Computed values

Compound; Symmetry; System; Functional; Result
ScGe (scandium germanide); No. 63; -; r2SCAN; "elongation of the equilibrium shape 1.03; flatness of the equilibrium shape 1.07; share of the equilibrium shape on its main form of face 70 %; mean surface energy of the equilibrium shape 1.086 J/m²; formation energy of a 5 nm particle -0.717 eV per atom; sphericity of the equilibrium shape 0.87"
Hf2NbC3; C2/c; no spin; r2SCAN; energy of formation -0.95 eV per atom
MgFeGaO4 (magnesium iron gallium oxide); No. 74; -; HSE06; "calculated least direct gap 4.05 eV; density 4.80 g/cm³; energy above competing phases 38 meV/atom"
LiSc2O3 (lithium scandium oxide); No. 65; (100) facet; r2SCAN; adsorption energy of whole H2 in r2SCAN -0.13 eV
Lu2Hf2O7 (lutetium hafnium oxide); No. 12; -; HSE06; calculated band gap 5.76 eV
Bi16FeSn15O56 (bismuth iron tin oxide); No. 2; -; r2SCAN; energy of formation -1.60 eV per atom
V3SiC2; No. 194; -; r2SCAN; "shear modulus 132 GPa; Young's modulus 333 GPa"
BaPt2Ga3; Cmcm; (120) surface; r2SCAN; work function 3.11 eV
Co3Ga4(PO4)6; P-1; -; r²SCAN+U, with HSE06's ε∞; static permittivity 8.4
orthorhombic CaVO3; Pnma; (110) surface; PBEsol; surface energy 1.26 J/m²
Ca2PbGe2 (calcium lead germanide); No. 127; (211) facet; r2SCAN; surface energy 0.67 J/m²
InSiAs; No. 44; interstitial Pd atom (Pd_i); the study of a defect (r²SCAN+rVV10, against HSE06's band edges); "defect's formation energy in mid-gap, under the growth that favours it 1.48 eV; interstitial's formation energy in mid-gap, from its element 0.44 eV"
MgHf3N4; R-3m; -; r2SCAN; volume 11.4 Å³ per atom
ordered GaTe0.5S2.5; No. 1; -; r²SCAN+rVV10; "depth of the self-trapped hole's level 0.56 eV; hole self-trapping energy 0.20 eV"
ZrSi2O6; No. 15; -; HSE06 with spin-orbit coupling; "excess of the least direct gap over the band gap by HSE06 with spin-orbit coupling 0.09 eV; narrowing of HSE06's band gap by spin-orbit coupling 0.00 eV"
AgBiPtS2; Cmc21; -; HSE06; calculated band gap 0.21 eV
Hf-Cu-Ga compound HfCuGa; No. 194; (10-12) facet; r2SCAN; work function 4.09 eV
HgCuAgGeTe4(110); No. 82; -; r²SCAN+rVV10; surface energy 0.48 J/m²
In2GeS; No. 122; -; r2SCAN; energy of formation -0.35 eV per atom
Al8PdSi7O28; No. 1; -; r2SCAN; energy of formation -2.88 eV per atom
Sc6N5 (scandium nitride); No. 12; (131) facet; LDA; surface energy 1.52 J/m²
ordered Ga0.5Al0.5P; No. 115; -; r2SCAN; "binding energy of a hydrogen-like donor 72.7 meV; orbital radius of a hydrogen-like donor 9.4 Å; static permittivity that screens a point charge 10.5"
Mn3Nb6O11; P-3m1; -; r²SCAN+U; "shear modulus 77 GPa; Young's modulus 203 GPa"
Sc5Sb4Te; No. 87; -; RPBE; adsorption energy of H by RPBE 0.65 eV